Simulation summary

amorphous HfO2 with 6.7 OH per nm², reaction O-H* + Ta(NMe2)5 → O-Ta(NMe2)4* + HNMe2 (first ligand exchange), 1.19 nm² cell / r²SCAN+rVV10 (remark: one patch of a glass that a learned potential made) / Ta-O bond length of the newly formed bond in the product: 1.92 Å
Cu2O(100) with a bridging OH density of 5.6 nm⁻², as a model of the native oxide on Cu, reaction O-H* + Ta(NMe2)5 → O-Ta(NMe2)4* + HNMe2 (Ta(NMe2)5 = pentakis(dimethylamido)tantalum), A = 1.43 nm² per cell / r²SCAN+rVV10 / length of the new Ta-O bond in the product: 1.95 Å